With HSE06, we obtain for Ra2Cu2O3 (#12) a calculated minimum vertical gap between the valence and conduction bands of 3.41 eV, a calculated band gap including spin-orbit coupling of 3.04 eV and a calculated lowest direct bandgap including spin-orbit interaction of 3.40 eV. Calculations on Cs2TbHoS4 (P-3m1) with HSE06 (remark: 4f levels left out) yield a calculated minimum vertical gap between the valence and conduction bands of 3.72 eV. With HSE06, we obtain for GdYCu2O4 (P-3m1) a calculated minimum vertical gap between the valence and conduction bands of 4.04 eV. Calculations on RbBi3O4Cl2 (#38) with HSE06 yield a calculated minimum vertical gap between the valence and conduction bands of 3.69 eV, a calculated band gap including spin-orbit coupling of 3.18 eV and a calculated lowest direct bandgap including spin-orbit interaction of 3.39 eV.